| formula | symmetry | theory | result |
|---|---|---|---|
| YMg9Zn2 | I41/amd | r²SCAN | imaginary part of the dielectric constant due to interband transitions at 0.5 eV 111; imaginary part of the dielectric constant due to interband transitions at 0.75 eV 88; imaginary part of the dielectric constant due to interband transitions at 1 eV 79; imaginary part of the dielectric constant due to interband transitions at 1.25 eV 59; imaginary part of the dielectric constant due to interband transitions at 1.5 eV 37; imaginary part of the dielectric constant due to interband transitions at 2 eV 21 |
| La2Pd8B | Amm2 | r²SCAN | imaginary part of the dielectric constant due to interband transitions at 3 eV 13; imaginary part of the dielectric constant due to interband transitions at 5 eV 7.1 |
| Zr2Te | C2/m | r²SCAN | imaginary part of the dielectric constant due to interband transitions at 0.5 eV 50; imaginary part of the dielectric constant due to interband transitions at 0.75 eV 38; imaginary part of the dielectric constant due to interband transitions at 1 eV 32; imaginary part of the dielectric constant due to interband transitions at 1.25 eV 27; imaginary part of the dielectric constant due to interband transitions at 1.5 eV 25; imaginary part of the dielectric constant due to interband transitions at 2 eV 23 |
| WFeNi2 | I-4m2 | r²SCAN | imaginary part of the dielectric constant due to interband transitions at 0.5 eV 49; imaginary part of the dielectric constant due to interband transitions at 0.75 eV 39; imaginary part of the dielectric constant due to interband transitions at 1 eV 35; imaginary part of the dielectric constant due to interband transitions at 1.25 eV 33; imaginary part of the dielectric constant due to interband transitions at 1.5 eV 31; imaginary part of the dielectric constant due to interband transitions at 2 eV 30 |
| Lu3BC3 | Cmcm | r²SCAN | imaginary part of the dielectric constant due to interband transitions at 3 eV 6.8; imaginary part of the dielectric constant due to interband transitions at 5 eV 6.7 |
| CaAg2Ga4 | C2/m | r²SCAN | imaginary part of the dielectric constant due to interband transitions at 0.5 eV 71; imaginary part of the dielectric constant due to interband transitions at 0.75 eV 50; imaginary part of the dielectric constant due to interband transitions at 1 eV 44; imaginary part of the dielectric constant due to interband transitions at 1.25 eV 41; imaginary part of the dielectric constant due to interband transitions at 1.5 eV 36; imaginary part of the dielectric constant due to interband transitions at 2 eV 25 |
| LaCrAs2 | R-3m | r²SCAN | imaginary part of the dielectric constant due to interband transitions at 3 eV 12; imaginary part of the dielectric constant due to interband transitions at 5 eV 9.9 |
| YMg2Au4Sn | R-3m | r²SCAN | imaginary part of the dielectric constant due to interband transitions at 3 eV 11; imaginary part of the dielectric constant due to interband transitions at 5 eV 4.4 |
| Ho3CrB7 | Cmcm | r²SCAN | imaginary part of the dielectric constant due to interband transitions at 0.5 eV 30; imaginary part of the dielectric constant due to interband transitions at 0.75 eV 20; imaginary part of the dielectric constant due to interband transitions at 1 eV 17; imaginary part of the dielectric constant due to interband transitions at 1.25 eV 16; imaginary part of the dielectric constant due to interband transitions at 1.5 eV 14; imaginary part of the dielectric constant due to interband transitions at 2 eV 14 |
| Hf3ZrSi4 | Pm | r²SCAN | imaginary part of the dielectric constant due to interband transitions at 0.5 eV 62; imaginary part of the dielectric constant due to interband transitions at 0.75 eV 49; imaginary part of the dielectric constant due to interband transitions at 1 eV 39; imaginary part of the dielectric constant due to interband transitions at 1.25 eV 32; imaginary part of the dielectric constant due to interband transitions at 1.5 eV 26; imaginary part of the dielectric constant due to interband transitions at 2 eV 19 |
| Sn2TeS | R-3m | r2SCAN+rVV10 | imaginary part of the dielectric constant due to interband transitions at 3 eV 20; imaginary part of the dielectric constant due to interband transitions at 5 eV 4.3 |
| Ca2ZnIn2 | C2/m | r²SCAN | imaginary part of the dielectric constant due to interband transitions at 3 eV 9.0; imaginary part of the dielectric constant due to interband transitions at 5 eV 4.8 |